Simulation summary

Crystal  Space group  Case  expt.  Functional  Result
chalcopyrite silver aluminum diselenide  I4̄2d, No. 122  -  band gap = 2.55 eV (chalcopyrite)  HSE06 hybrid DFT  calculated band-gap energy 2.34 eV
hexagonal FeScGe(0001) surface  P6̄2m, No. 189  slab: large  -  RPBE  ΔE_O (RPBE) -3.256 eV
hexagonal CrBa₂SbO₆  P6₃/mmc, No. 194  -  -  r2SCAN meta-GGA  average volume per atom 13.5 Å^3/atom
hexagonal DyTb  P6̄m2, No. 187  -  -  r2SCAN meta-GGA  average volume per atom 32.4 Å^3/atom
rhombohedral VSc₁₆Pt₁₅O₅₆  R3̄m, No. 166  -  -  HSE06 hybrid DFT  calculated band-gap energy 3.16 eV
monoclinic SrSb₂S₄  P2₁/c, No. 14  -  -  r2SCAN+rVV10  net magnetization 0.00 μB per atom
orthorhombic Pt₂Pd₃La  Cmmm, No. 65  -  -  DFT-LDA  crystal density 13.34 g/cc; decomposition energy (negative if stable) -2 meV per atom; D(E_F) 0.77 per eV per atom
triclinic SnFeF₆  P1̄, No. 2  -  -  r2SCAN+U  maximum local magnetic moment 3.49 Bohr magnetons; volume magnetization μ_0M 0.00 T; energy gain of the FM state over the most stable alternative spin configuration -2 meV per magnetic atom
cubic AlPtAc  P2₁3, No. 198  -  -  r2SCAN meta-GGA  crystal density 9.68 g/cc; decomposition energy (negative if stable) -47 meV per atom; atomisation energy per atom 5.38 eV per atom; D(E_F) 0.33 per eV per atom
tetragonal AlMg₂AgTe₄  I4̄2m, No. 121  -  -  r2SCAN+rVV10  calculated direct band gap 2.31 eV
Sc2Ti3Si4  P21/c  -  -  r2SCAN meta-GGA  enthalpy of formation -0.87 eV per atom
rhombohedral Fe₉Nb₂Zr(112̄0) surface  R3̄m, No. 166  -  -  r2SCAN meta-GGA  E_surf 2.56 J m⁻²